Calculated properties

r2SCAN run on Hf3PTe3(010) slab [P2_1/m, monoclinic], 5.7 Å film finished: surface energy = 1.0 J m-2
r2SCAN run on orthorhombic V2O5(100) slab [Pmmn, orthorhombic], 7.1 Å film finished: surface energy = 0.5 J m-2
HSE06 run on Ag2GeTe3(010) slab [Cmc2_1, orthorhombic], 7.6 Å film finished: surface energy = 0.1 J m-2
HISS+SOC run on PtB [P-3m1], (11-20) surface, 7.7 Å film (remark: doubtful: it includes the strain energy of another functional's geometry) finished: surface energy = 2.1 J m-2
WC run on Sr-Rh-Sn compound SrRhSn [P4/nmm, tetragonal], (100) facet, 9.0 Å film (remark: doubtful: it includes the strain energy of another functional's geometry) finished: surface energy = 0.8 J m-2
PET-OMat-S (machine-learned potential) run on PdRhO2 delafossite(10-10) slab, 4.4 Å film finished: surface energy = 1.1 J m-2
PBEsol run on Co-Pt-Ni compound Co4PtNi3 [R3m, rhombohedral], (11-20) facet, 5.1 Å film finished: surface energy = 2.5 J m-2
PBEsol run on La-Sc-Al compound LaSc2Al3 [P4/mmm, tetragonal], (110) facet, 4.9 Å film finished: surface energy = 1.2 J m-2
AM05 run on ordered Mg0.2Hg0.4Zn0.4Te(11-20) slab [R3m, rhombohedral], 6.7 Å film (remark: doubtful: it includes the strain energy of another functional's geometry) finished: surface energy = 0.2 J m-2
LDA run on Hf-Cu-Ga compound Hf2CuGa2 [P4/mbm, tetragonal], (100) facet, 12.7 Å film (remark: doubtful: it includes the strain energy of another functional's geometry) finished: surface energy = 2.3 J m-2
PBEsol run on Nb-W-Mo compound NbW3Mo2 [Imma, orthorhombic], (110) facet, 4.0 Å film finished: surface energy = 3.4 J m-2
HSE06 run on Ag6ZnSn2 [Immm], (110) surface, 5.7 Å film (remark: doubtful: it includes the strain energy of another functional's geometry) finished: surface energy = 0.4 J m-2